| crystal | space group | system | functional | remark | result |
|---|---|---|---|---|---|
| amorphous 5:1:3 indium-gallium-zinc oxide | - | O atom (neighbours Zn at 1.98 Å (which has 6 O), In at 2.07 Å (6 O), In at 2.11 Å (6 O)), defect-free, quenched sample 1 | HSE06 ΔSCF on r²SCAN geometries | not checked against measurements; a learned potential made the glass | O 1s BE shift vs. mean O BE of the defect-free film -0.92 eV |
| rutile SnO₂ | P4₂/mnm, no. 136 | Hf replacing Sn (Hf_Sn), with the pure elements as reservoirs | rev-vdW-DF2 with HSE06 band edges | not checked against measurements | formation energy with the Fermi level at midgap -5.23 eV; favoured charge state with the Fermi energy at the middle of the band gap 0.00 e |
| Si₃₆O₇₅H₆ model of amorphous SiO₂ with a 1:6 OH-to-Si ratio | - | reaction Si-OH + NH3 → Si-NH2 + H2O of one molecule with one Si-OH bond, at one 1.62 Å bond picked for a low product, with the attacked Si bonded to 4 O, and the leaving O to 1 H and 1 Si at an angle of 114° to the bond | PBE0-D3(BJ) on r²SCAN+rVV10 geometries | the glass is a bond-switching model | calculated zone-centre energy gap of the cell prior to the molecule's arrival 8.18 eV; calculated zone-centre energy gap of the cell before the neighbouring molecule reacts 7.65 eV; calculated Γ-point electronic gap of the cell in the reaction's final state 7.56 eV |
| amorphous InGaZnO₄ | - | O atom (neighbours Ga at 1.85 Å (which has 4 O), In at 2.19 Å (6 O), In at 2.23 Å (6 O), In at 2.63 Å (6 O); 3.93 Å from the defect) at an O vacancy (charge +2; the missing O was bonded to 2 Ga and 1 Zn; nearest metals Ga at 2.3 Å, Zn at 2.4 Å, Ga at 2.4 Å, Ga at 3.1 Å and In at 3.5 Å), 1 eV broadening, energy scale calibrated to ZnO's measured peak | r²SCAN with a full core hole | such values missed their lab check; a learned potential made the glass | O K-edge XAS peak position (5th of 5 peaks) 546.2 eV |
| amorphous In-Ga-Zn oxide (In:Ga:Zn = 1:1:2) | - | O atom (bonded to 1 In and 3 Zn at 1.96 to 2.12 Å), defect-free, quenched sample 5 | DFT (r2SCAN) | such values missed their lab check; a learned potential made the glass | ¹⁷O quadrupolar coupling constant C_Q 4.01 MHz; EFG tensor asymmetry 0.20 |
| TiC | Fm3̄m, no. 225 | Co replacing C (Co_C), rich limits set by the pure elements or spontaneous vacancies, ignoring other compounds | PBEsol on r²SCAN geometries | not checked against measurements | Co impurity formation energy in the Ti-rich limit, referenced to bulk Co 3.20 eV; Co impurity formation energy in the C-rich limit, referenced to bulk Co 3.87 eV |
| hafnium–gold neutral-atom pair in isolation | - | lowest electronic state found, spin-unrestricted | scalar-relativistic r²SCAN | spin-contaminated, so the true ground state's may differ | N↑ − N↓ at 1.6 Å separation 1; N↑ − N↓ at 2.2 Å separation 1 |
| the first intermediate in the aqueous cleavage of the Si-O bond of Si(OH)2F-OSi(OH)3 (a cluster model of SiO2) by HF | - | 3 further explicit waters, etchant at 1 mol/L, associative path; at this point: adduct | B3LYP-D4/C-PCM | - | Si–O distance to the leaving group 1.667 Å |
| the reaction CCHCHC(C)O* → CCHCHCC* + O* on Ir(211) | - | - | harmonic transition-state theory on r²SCAN+rVV10//rev-vdW-DF2 | the same calculation in rev-vdW-DF2 missed its lab check on barriers; the barrier may be far too high, as the path may not begin at the reactant's lowest pose | log10 k_f(200 °C) in s⁻¹ -4.4; log10 k_f(300 °C) in s⁻¹ -1.2; log10 k_f(400 °C) in s⁻¹ 1.0; log10(k_rev/s⁻¹) at 300 °C, per site at unit coverages -3.8 |
| interstitial H near the interface of Al2O3 on As-terminated In0.5Ga0.5As(001) | - | 9.2 Å into the In0.5Ga0.5As from interface 1, the upper As-terminated (001) face of In0.5Ga0.5As against Al2O3, bonded to 1 As + 1 In at charge +1, bonded to 1 Ga at charge -1 | TASK | one site in one model; one charge is only metastable; the same calculation in HSE06 missed its lab check | (+1/0) charge transition level above the VBM of In₀.₅Ga₀.₅As 1.14 eV |
| sapphire (Al₂O₃) | - | Na replacing Al (Na_Al), charge -2, no free-carrier scattering, 1e20 defects/cm³, averaged over directions | HSE06 (partly with r²SCAN force constants) + T-matrix and Boltzmann transport | the same calculation in r2SCAN missed its lab check on dopants that give free carriers; the defect's scattering is probably a little low | loss of lattice thermal conductivity (LTC) at room temperature 14 %; additional thermal resistivity at room temperature 4.2 m K/kW |
| dissociation of adsorbed BN into adsorbed B and adsorbed N on the Si-terminated (111) surface of C54 TiSi₂ | - | - | harmonic transition-state theory on optB88-vdW//rev-vdW-DF2 | the same calculation in rev-vdW-DF2 missed its lab check on barriers; the surface itself rearranges; the barrier may be too low, as DFT didn't follow the whole path | log10 k_f(200 °C) in s⁻¹ -0.1; log10 k_f(300 °C) in s⁻¹ 2.3; log10 k_f(400 °C) in s⁻¹ 3.9; log10(k_rev/s⁻¹) at 300 °C, per site at unit coverages 0.9 |
| clean NiSi(010) surface (indexed in Pnma with b as the shortest axis) | - | reacted SnCl4 (split into Cl2Sn (on Ni and Si) and 2 × Cl (on Si)), coverage 0.89 per nm² | r²SCAN on r²SCAN+rVV10 geometries | the thin slab distorts; the surface is metastable, as it has a lower form; other products may be lower | work function of the adsorbate-covered surface 5.05 eV |
| wurtzite ZnO with Ca on 8.33% of the cation sites | - | (0001) film at -3% biaxial strain, one quasi-random Zn44Ca4O48 cell | DFT (LDA) | not checked against measurements | v_L along c at constant D 7.00 km s⁻¹ |
| SiC | P6₃mc, no. 186 | 4H polytype, in compression along [0001], other stresses relaxed | DFT (PBEsol) | - | true compressive stress at 12% compression 67.7 GPa; true compressive stress at 14% compression 76.5 GPa; true compressive stress at 16% compression 82.5 GPa; true compressive stress at 18% compression 85.1 GPa |
| gas-phase dissociative ionization e⁻ + GePhCl3 → GeCl3⁺ + Ph + 2 e⁻ | - | - | r²SCAN-D4//ωB97X-D3(BJ) | not checked against measurements | thermochemical onset at 0 K 12.00 eV |
| adsorbate-free Ru(0001) | - | O atom (in C8H10O2Ru; bonded to C, and to Ru of the surface; one of 2 alike) of the adsorbed product of the step Ru(dmbd)(CO)3 → Ru(dmbd)(CO)2* + CO* (dmbd = 2,3-dimethylbutadiene), coverage 0.99 per nm² | r²SCAN ΔSCF on r²SCAN+rVV10 geometries | its lab check passed, but had no case like this; the product may have lower forms | oxygen 1s electron binding energy below the Fermi level after calibration against a single experimental peak 530.69 eV |
| reaction W(Cp)* + O* → W* + cyclo[CH(O)CHCHCHCH]* on W(110) | - | - | RPBE//rev-vdW-DF2 | the saddle is only one stage's, and another may be higher; the barrier may be too low, as DFT didn't follow the whole path; DFT didn't follow the whole path | energy barrier measured from the isolated adsorbed reactants 3.00 eV |
| reaction Mo(EtCp)2* + H* → Mo(EtCp)* + EtCpH* on Mo(110) | - | EtCpH: 1-ethylcyclopentadiene | harmonic transition-state theory on optB88-vdW//rev-vdW-DF2 | the same calculation in rev-vdW-DF2 missed its lab check on barriers; the saddle is only one stage's, and another may be higher; DFT didn't follow the whole path | log10 k_fwd (s⁻¹ per site, unit coverages) at 200 °C -5.9; log10 k_fwd (s⁻¹ per site, unit coverages) at 300 °C -2.6; log10 k_fwd (s⁻¹ per site, unit coverages) at 400 °C -0.2; log10(k_rev/s⁻¹) at 300 °C, per site at unit coverages 5.2 |
| Y₃Al₅O₁₂ garnet | - | P replacing Al (P_Al), on the 24d site with 4 O neighbours at a mean 1.77 Å | DD-RSH-CAM | a further charge may be stable | q_max (stable charge states) 2 e; lower limit of the stable charge states 0.00 e |
| wet-etch step in which aqueous OH⁻ breaks the Ga-O bond of the Ga₂O₃ cluster model Ga(OH)₂(H₂O)-OGa(OH)₂(H₂O) | - | 3 further explicit waters, etchant at 1 mol/L, hydrolysis | r²SCAN-D4/SMD//B3LYP-D4 | this method missed its lab check; the change with temperature is unreliable; the metal has fewer neighbors than in many solids, so may react far more easily than its film; the metal may hold too few waters; ωB97M-V's barriers on metals are below measured ones; forms with a further bridge, which can be much lower, were left out | lg(k/s⁻¹) per bond from Eyring theory at 80 °C and c(etchant) = 1 mol/L 8.9 |
| zinc–lutetium neutral-atom pair in isolation | - | lowest electronic state found, positive if the Lu end is positive | scalar-relativistic r²SCAN | - | electric dipole moment at an internuclear distance of 0.35 Å -1.59 D; electric dipole moment at an internuclear distance of 0.4 Å 2.15 D; electric dipole moment at an internuclear distance of 0.45 Å 2.18 D; electric dipole moment at an internuclear distance of 0.5 Å 1.55 D; electric dipole moment at an internuclear distance of 0.6 Å 3.05 D; electric dipole moment at an internuclear distance of 0.7 Å 3.64 D |
| a-In-Ga-Zn-O (In:Ga:Zn = 2:3:1) containing an H_i defect | - | charge -1, as a hydroxyl whose O is bonded to In at 2.29 Å, In at 2.38 Å, In at 2.41 Å, with the next O 1.84 Å from H | DFT (r2SCAN) | a learned potential made the glass; this method's wavenumbers just missed their lab check | harmonic O-H stretching frequency 3349 cm^-1; R_O-H 0.983 Å; Bader charge of the hydrogen atom 0.58 e |
| wurtzite AlN with Mg on 8.33% of the cation sites and Hf on 8.33% of the cation sites | - | (0001) film at -2% biaxial strain, one quasi-random Al40Mg4Hf4N48 cell, single domain | r²SCAN+rVV10 | this method missed its lab check | out-of-plane d33,f of a substrate-clamped film 4.11 pm/V |
| Al₃Sc | Pm3̄m, no. 221 | Si replacing Sc (Si_Sc) | PBEsol on r²SCAN geometries | not checked against measurements | defect formation energy of dissolved Si, chemical potentials fixed by bulk Si and bulk Sc 3.15 eV |
| reaction cyclo[CCCHCHCH]* → CHCHCHCC* on Al-terminated RuAl(100) precovered with 5.6 Cl per nm² | - | 1.07 nm² cell | r²SCAN+rVV10//rev-vdW-DF2 | the same calculation in rev-vdW-DF2 missed its lab check on clean surfaces' barriers; the surface itself rearranges; the search may have missed a lower arrangement of the layer | reverse activation barrier from the adsorbed product 1.12 eV |
| polar orthorhombic ZrO₂ | - | S replacing O (S_O), on the 4a site with 3 Zr + 1 O neighbours at a mean 2.23 Å | DFT (r2SCAN) | - | nearest-neighbour S–O distance, charge state +4 1.59 Å; S displacement from the ideal lattice site, charge state +4 1.21 Å; nearest-neighbour S–O distance, charge state +2 1.69 Å; S displacement from the ideal lattice site, charge state +2 0.26 Å |
| β-Si₃N₄(101̄0) with a mixed termination of 4.5 NH₂ nm⁻² and 4.5 NH nm⁻² | - | etch step (*N)3Si(NH2) + HF(g) + NH3(g) → (*N)3SiF + NH3(g) + NH3(g) (HF replacing NH2, with NH3 as the proton's relay), 1.32 nm² cell | HSE06-D3(BJ)//r²SCAN+rVV10 with a CCSD(T) cluster correction | r2SCAN+rVV10 missed its lab check on barriers | activation barrier (from an intermediate) 0.77 eV; transition-state energy relative to the separated reactants -0.45 eV; backward activation energy E_a,b (adsorbed products as reference) 1.20 eV; largest forward energy span between any two states of the reaction profile, including desorption 0.77 eV |
| bare TiN (100) substrate | - | C atom (bonded to 2 H, N and C; one of 3 alike) of intact adsorbed NEt3, coverage 0.86 per nm² | r²SCAN ΔSCF on r²SCAN+rVV10 geometries | its lab check passed, but had no case like this; the hole is probably overscreened in this small cell | carbon 1s electron binding energy below the Fermi level after calibration against a single experimental peak 287.22 eV |
| gas-phase ion-pair formation e⁻ + GaH3(OMe2) → GaH2(OMe2)⁺ + H⁻ + e⁻ | - | - | CCSD(T)//ωB97X-D3(BJ) | not checked against measurements | thermochemical onset at 0 K 8.28 eV |
| beta-Ga2O3 | C2/m | C on O's site, on the O site with 3 Ga neighbours at a mean 1.87 Å, net spin 1 μB at charge +5 and 0 μB at charge +4 | HISS | it has rearranged away from the named sites; the same atoms are lower as another defect; an unsure charge correction | total mass-weighted distortion ΔQ (+5/+4) 10.41 amu^½ Å; peak atomic displacement for the +5/+4 charge-state pair 1.09 Å |
| vacuum-separated Hf₀.₅Zr₀.₅O₂ (001) slab containing 8 cation layers and constructed from the monoclinic structure (space group P21/c) | - | Hf and Zr in alternate planes, bare | r²SCAN+rVV10 | not checked against measurements | effective coordination number (ECN) in cation layer 7, counting from the face with higher E_vac 6.3; effective coordination number (ECN) in cation layer 8, counting from the face with higher E_vac 4.9 |